First-principles data

Compound; Symmetry; Method; Bulk elastic modulus [GPa]
tetragonal ZrSnO4; I41md; PET-OMAD-S (machine-learned potential); 192
tetragonal Ca2Mg3La; P4/mmm; SevenNet-0 (machine-learned potential); 26
K2ThSnS4; P2/m; PBEsol; 40
Ca4NPSe; Cmcm; MACE-MPA-0 (machine-learned potential); 53
V5MoNi2; P-4m2; PET-OMat-S (machine-learned potential); 196
trigonal MgBeZnTe3; P3m1; PET-MAD-S 1.6 (machine-learned potential); 44
monoclinic BeZn2CdTe4; Pm; PBEsol; 50
rhombohedral La2SrSnO6; R-3; PBEsol; 95
tetragonal LiZnPO4; I-4; PBEsol; 67
Ir2Au5; C2/m; PBEsol; 206
orthorhombic Sr2Mg5Ga3; Amm2; HSE06; 37
Sc4AuIn3; P4/mmm; PBEsol; 82